{"compound": "trigonal silver aluminium diselenide (AgAlSe2)", "space_group": "P3m1, #156", "system": "(11-20) slab, 3.7 Å slab", "method": "HSE06", "surface energy σ [J/m²]": -0.04}
{"compound": "LaAgSb2", "space_group": "P4/nmm", "method": "PBEsol", "remark": "doubtful", "electronic DOS in a window of about ±0.2 eV centered on the Fermi energy [states/eV per atom]": 0.268}
{"compound": "monoclinic Sc6PAs5(010) surface", "space_group": "C2/m, #12", "system": "17.1 Å slab", "method": "LDA", "electronic DOS in a window of about ±0.2 eV centered on the Fermi energy [states/eV per atom]": 0.203}
{"compound": "LaSc2Al3", "system": "(110) film, about 12 Å thick (on the ordered crystal's own axes)", "method": "PBEsol", "work function Φ [eV]": 3.48}
{"compound": "tetragonal ordered Ta0.875Nb0.125", "space_group": "I4/mmm, #139", "method": "PET-MAD-S 1.6 (machine-learned potential)", "E_f [eV/atom]": 0.00}
{"compound": "monoclinic BaLa2SnO6", "space_group": "P2_1/c, #14", "system": "Pb_Sn, 1-in-4 replacement", "method": "PBEsol+D3", "remark": "doubtful: it includes the strain energy of another functional's geometry", "substitutional energy [eV]": 2.52}
{"compound": "KHBr2", "space_group": "I4/mcm", "system": "S substituting for Br, 1 in 16", "method": "optB86b-vdW", "remark": "doubtful: it includes the strain energy of another functional's geometry", "substitutional energy [eV]": 2.33}
{"compound": "Ti3Ru3Ni2Al2", "space_group": "Amm2", "method": "PET-OMat-S (machine-learned potential)", "G_VRH [GPa]": 81.91, "aggregate Young's modulus Y (VRH) [GPa]": 214.1, "Poisson's ratio (Hill)": 0.307, "speed of sound (longitudinal, polycrystalline) [km/s]": 6.274, "transverse acoustic velocity v_T in polycrystalline form [km/s]": 3.311, "Debye temperature (elastic) [K]": 460.1}
{"compound": "rhombohedral Ba2Pd6GaAl(11-20) surface", "space_group": "R-3, #148", "system": "10.0 Å slab", "method": "HISS", "electronic DOS in a window of about ±0.2 eV centered on the Fermi energy [states/eV per atom]": 0.283}
{"compound": "orthorhombic K2AuSb", "space_group": "Cmcm, #63", "system": "Ge_Sb, 1-in-8 replacement", "method": "HSE06", "calculated energy gap between occupied and unoccupied states [eV]": 0.758, "total spin moment per cell [μB]": 1, "largest atomic spin magnetic moment [μB]": 0.227}
{"compound": "tetragonal Mg4La5Al", "space_group": "P4/mmm, #123", "system": "neutral Mg_Al, 40 atoms/cell", "method": "r2SCAN", "electronic DOS in a window of about ±0.4 eV centered on the Fermi energy [states/eV per atom]": 0.940}
{"compound": "MgScZr2", "space_group": "Pmm2", "system": "(110) surface, 5.1 Å film", "method": "HSE06", "remark": "doubtful: it includes the strain energy of another functional's geometry", "surface energy σ [J/m²]": 1.31}
{"compound": "monoclinic ordered Mg0.5Hg0.5S(010) surface", "space_group": "Cm, #8", "system": "10.3 Å slab", "method": "HSE06", "E_vac − E_CBM [eV]": 3.99}
{"compound": "orthorhombic Ba4Ag3Ga", "space_group": "Pmm2, #25", "system": "neutral V_Ba (next to 3 Ag and 4 Ga), 32-atom supercell, referenced to the pure elements", "method": "SevenNet-0 (machine-learned potential)", "energy of formation [eV]": 1.71}
{"compound": "Mg3CdB8", "space_group": "P6/mmm", "method": "WC", "electronic DOS in a window of about ±0.4 eV centered on the Fermi energy [states/eV per atom]": 0.215}
{"compound": "trigonal Ba2MgSn6", "space_group": "P-3m1, #164", "method": "MACE-MPA-0 (machine-learned potential)", "stiffness matrix element C44 [GPa]": 14.99, "Poisson's ratio (Hill)": 0.304, "speed of sound (longitudinal, polycrystalline) [km/s]": 3.091, "transverse acoustic velocity v_T in polycrystalline form [km/s]": 1.641, "Debye temperature (elastic) [K]": 174.4}
{"compound": "tetragonal K3RbCl8F4", "space_group": "I4/mmm, #139", "method": "rSCAN", "remark": "doubtful: it includes the strain energy of another functional's geometry", "energy of mixing ΔE_mix (reference states: RbCl2F and KCl2F, both in space group P4/mmm) [meV atom⁻¹]": 0.813}
{"compound": "monoclinic uranyl metaborate (UB2O6)", "space_group": "C2/c, #15", "system": "sheet, thickness of 2 layers", "method": "PBEsol+U+D4", "calculated E_gap [eV]": 3.99}
{"compound": "CoP2O7", "space_group": "C2", "system": "Cl substituting for O (site 1 of 4), 1 in 21", "method": "GAM", "total spin moment per cell [μB]": 14, "largest atomic spin magnetic moment [μB]": 3.066}
{"compound": "In2PAs", "space_group": "P3m1", "system": "neutral In-on-As antisite, 36-atom cell, from the pure elements", "method": "HSE06", "remark": "doubtful: it includes the strain energy of another functional's geometry", "energy of formation [eV]": 0.13}
{"compound": "delafossite PdCoO2", "space_group": "R-3m", "system": "neutral Co-on-Pd antisite, 28-atom cell", "method": "HSE06", "electronic DOS in a window of about ±0.4 eV centered on the Fermi energy [states/eV per atom]": 0.096, "spin polarization around the Fermi energy [%]": 10.45, "total spin moment per cell [μB]": 3.017, "largest atomic spin magnetic moment [μB]": 2.518}
{"compound": "orthorhombic Ni3AgCu4", "space_group": "Pmm2, #25", "system": "neutral V_Ni (next to 6 Cu and 6 Ni), 32 atoms/cell", "method": "r2SCAN", "remark": "doubtful", "total spin moment per cell [μB]": 3.922}
{"compound": "Mg3ZrPt2", "space_group": "Pmc21", "system": "(110) surface, 3.7 Å film", "method": "PET-OMat-S (machine-learned potential)", "surface energy σ [J/m²]": 1.21}
{"compound": "tetragonal Fe2CuAl3", "space_group": "P4/mmm, #123", "method": "MACE-MPA-0 (machine-learned potential)", "G_VRH [GPa]": 80.16, "aggregate Young's modulus Y (VRH) [GPa]": 203.5, "stiffness matrix element C11 [GPa]": 202.9, "stiffness matrix element C12 [GPa]": 119.0, "stiffness matrix element C13 [GPa]": 117.6, "stiffness matrix element C33 [GPa]": 207.7}